Calculated properties

According to HISS, FeCoPtNi (100) (I-4m2) (slab thickness = 3.7 Å) has a largest spin moment on one atom of 3.525 μB. According to SG4, PbSn2HgTe4 (Pmmm) has a volume of 30.2 Å³/atom. At the DFT (PBEsol) level, a neutral vacant rhodium site (VRh) (site 3 of 3) in Sc6Rh5Ge (Immm) (24-atom supercell, elemental reference states) shows a defect formation energy of 2.01 eV. At the r2SCAN meta-GGA level, neutral antimony on the arsenic site (SbAs) in UAsSb (P4/nmm) (24-atom supercell, elemental reference states) (remark: doubtful: it includes the strain energy of another functional's geometry) shows a defect formation energy of 1.42 eV.